Computed values

Calculations on O₃S₃Y₄ (space group P2/m) with DFT-PBEsol yield a formation energy of -2.7 eV/atom. Calculations on Al₃As₂Sb (space group I4̄m2) with AM05 yield a formation energy of -0.3 eV/atom. With PBE+U, we obtain for Cs2Mn3HfF12 (space group R-3m) a formation energy of -3.4 eV/atom. Calculations on Ag₃Cu₃Sn₂ (space group Pmm2) with PET-OMat-S (machine-learned potential) yield a formation energy of 0.1 eV/atom. With DFT-r2SCAN, we obtain for As₂In₃Sb (space group Cm) a formation energy of -0.3 eV/atom. With vdW-DF-cx, we obtain for Cu₃O₄Zn (space group Pmm2) a formation energy of -0.8 eV/atom. Calculations on Li₂NbO₆Ta (space group C2/c) with DFT-PBEsol yield a formation energy of -2.7 eV/atom. With PET-OMAD-S+D3(BJ) (machine-learned potential), we obtain for Mg₂SeTe₄Zn₃ (space group R3m) a formation energy of -0.5 eV/atom. With DFT-PBE, we obtain for Tb3NiSi2Ge (space group Pnma) a formation energy of -0.8 eV/atom. With PET-OMat-S (machine-learned potential), we obtain for BaBi₂Mg₂ (space group P3̄m1) a formation energy of -0.6 eV/atom. With SevenNet-0+D3(BJ) (machine-learned potential), we obtain for LiInO2 (space group P4/nmm) a formation energy of -1.7 eV/atom. With DFT-PBE, we obtain for G-phase Al₁₆Ni₇Sc₆ a formation energy of -0.6 eV/atom. Calculations on HfSi4C5 (space group P3m1) with PET-MAD-S 1.6 (machine-learned potential) yield a formation energy of -0.2 eV/atom. Calculations on CS₂Ta₃ (space group Amm2) with DFT-r2SCAN yield a formation energy of -0.5 eV/atom. With DFT-PBE, we obtain for TiTaSi2 (space group R-3m) a formation energy of -0.3 eV/atom. Calculations on Hf₂O₁₀Zr₃ (space group R3̄m) with DFT-r2SCAN (remark: doubtful: it includes the strain energy of another functional's geometry) yield a formation energy of -3.8 eV/atom. With MACE-MPA-0 (machine-learned potential), we obtain for Au₂SnTe₄Zn (space group I4̄2m) a formation energy of -0.2 eV/atom. Calculations on SrCaSn2O6 (space group Imm2) with DFT-r2SCAN yield a formation energy of -2.5 eV/atom. Calculations on LuFeAl (space group Amm2) with DFT-PBE yield a formation energy of -0.3 eV/atom. With PET-OMat-S (machine-learned potential), we obtain for Ge₂SiZr (space group P3m1) a formation energy of -0.1 eV/atom. In experiments on CaZrO3 (perovskite, Pnma), the formation enthalpy is -1766.9 kJ/mol (298.15 K). Calculations on calcium zirconate (space group P4mm) with revPBE (remark: doubtful: it includes the strain energy of another functional's geometry) yield a formation energy of -3.0 eV/atom. With MACE-MPA-0 (machine-learned potential), we obtain for Rh₅Sc (space group P6/mmm) a formation energy of -0.2 eV/atom. Calculations on As₂In₄PSb (space group P3m1) with MACE-MPA-0+D3(BJ) (machine-learned potential) yield a formation energy of -0.1 eV/atom. Calculations on O₉Pb₃Sn₂Zr (space group P4mm) with rev-vdW-DF2 yield a formation energy of -1.9 eV/atom.